We ran DD-r2SCANH on Al2O3 (R3m) and found that its computed Eg (direct) is 8.005 eV. Experiment gives Al2O3 (sapphire, R-3c) a band gap of 9.0 eV (300 K).
We ran MS1 on MgCoSb (F-43m) and found that its computed bandgap energy is 0.00 eV.
When GaCuPdBa (R3m) (+3% (0001) biaxial strain) is calculated with AM05, the electronic DOS in a window of about ±0.2 eV centered on the Fermi energy is 0.592 states/eV per atom, the average electron speed at the Fermi level is 5.025 10⁵ m/s, the total energy per atom referenced to zero strain is 19.99 meV/atom and the average in-plane stress (tensile positive) is 4.577 GPa.
We ran HSE06 on HfSiC2 (Pmn21) (remark: doubtful: it includes the strain energy of another functional's geometry) and found that its formation energy per atom is -0.27 eV/atom.
We ran TM on TaNb3VN5 (P3m1) and found that its volume per atom is 10.4 A^3/atom.
When RuPdF6 (R-3) is calculated with PBEsol (remark: doubtful: a missing or small moment may come from starting with too little spin, or none), the DOS spin polarization near EF is 14.68 %.
When InSrBaAsO6 (F-43m) is calculated with MACE-MPA-0 (machine-learned potential), the B0 is 138 GPa.
When CrYF6 (R-3) (-4.5% (0001) biaxial strain) is calculated with PBEsol+SOC, the magnetic moment per atom is 0.37 Bohr magnetons per atom.
When Ca2SrP2 (P-3m1) is calculated with r2SCAN, the volume per atom is 28.6 A^3/atom.
We ran r2SCAN on KNaCdSiS2Se2 (P1) and found that its formation energy per atom is -1.01 eV/atom.
When pseudobrookite TiGa2O5 is calculated with r2SCAN, the volume per atom is 11.1 A^3/atom.
When ZnCd5SSe5 (R3) (+0.5% (0001) biaxial strain) is calculated with PBEsol, the lowest zone-center optical phonon frequency (negative if imaginary) is 36.36 1/cm.
When Zn2SSe (P-4m2) is calculated with PBEsol, the lowest zone-center optical phonon frequency (negative if imaginary) is 69.52 1/cm, the κl,avg (300 K) is 18.37 W/m-K, the basal-plane (⊥ c) lattice thermal conductivity at room temperature is 19.02 W/m-K and the average lattice thermal conductivity of the isotopically pure crystal at room temperature is 19.25 W/m-K.
When Au8Mo (I4/mmm) is calculated with PBEsol, the computed bandgap energy is 0.00 eV.
We ran PBEsol on Ga2In4As3Sb3 (P3m1) (-1% [1-100] uniaxial strain) and found that its lowest zone-center optical phonon frequency (negative if imaginary) is 23.42 1/cm.
We ran r2SCAN on Cu3AsSe4 (I-42m) (under +3% shear between [110] and [001]) and found that its average nearest-neighbor distance is 2.387 Å, its minimum distance from Se to its nearest neighbors is 2.375 Å and its distance from Se to its farthest first-shell neighbor is 2.479 Å.